Compound & Space group & Case & Theory & Remark & Electron affinity [eV] \\
\hline
Rb3CoH6 & Fm-3m & (110) surface, 6.0 Å film & HISS+SOC & - & 1.07 \\
LaBiO₄(001) surface & #15 & 4.1 Å film & hybrid DFT (HSE06) & - & 4.19 \\
In3AlSb4 & P3m1 & (11-20) surface, 11.3 Å film & DFT (PBEsol) & - & 3.89 \\
AuCoF₆ & #2 & freestanding sheet, 2 layers & hybrid DFT (HSE06) & - & 6.93 \\
NaLiTe(010) surface & #62 & 11.4 Å film & rSCAN & - & 2.37 \\
Mn₂NiO₈ & #147 & freestanding sheet, 3 layers & HISS & - & 7.09 \\
SrCO₃(110) surface & #40 & 8.0 Å film & DFT-LDA & - & 1.32 \\
PdCrO₄(110) surface & #109 & 8.9 Å film & HISS & doubtful & 6.52 \\
MgCd₂STe₂(112̄0) surface & #156 & 6.6 Å film & DFT (r2SCAN) & - & 3.62 \\
NaMoO₃F(010) surface & #11 & 7.4 Å film & DFT-LDA & - & 5.22 \\
BaAl₂Te₄(101) surface & #125 & 5.2 Å film & DFT (PBEsol) & - & 3.05 \\
Ra2TeH2 & I4/mmm & (101) surface, 4.2 Å film & hybrid DFT (HSE06) & - & 0.96 \\
FeF₂(110) surface & #12 & 3.7 Å film & hybrid DFT (HSE06) & not the ground state & 4.36 \\
vacancy-ordered double perovskite Cs₂TeCl₆(111) surface & - & 6.0 Å film & PBE0@PBE & - & 2.60 \\
SrCa₅S₆(010) surface & #12 & 18.1 Å film & DFT (r2SCAN) & - & 2.35 \\
Bi₂Sb₃GaTe₉ & #8 & freestanding sheet, 2 layers & HSE06+D3(BJ) & doubtful: this k-mesh is coarse for a metal & 4.70 \\
CsSrBi & P4/nmm & (101) surface, 9.6 Å film & DFT (r2SCAN) & - & 1.58 \\
Th₂S₂SeH₂ & #166 & freestanding sheet, 3 layers & rVV10 & - & 4.64 \\
Pb₂SnSSe₂(010) surface & #44 & 12.0 Å film & HSEsol & - & 3.28 \\
MgSn₂As₂(112̄0) surface & #166 & 6.1 Å film & DFT (PBEsol) & - & 3.94 \\
SnBiSbTe₄ & #10 & freestanding sheet, 1 layer & rVV10 & - & 4.51 \\
Y₂ScAlO₆(112̄0) surface & #148 & 8.2 Å film & hybrid DFT (HSE06) & - & 1.90 \\
InGa₂As₂Sb(100) surface & #119 & 8.4 Å film & optPBE-vdW & - & 4.23 \\
SrSnS₂(100) surface & #31 & 10.4 Å film & WC & doubtful & 3.10 \\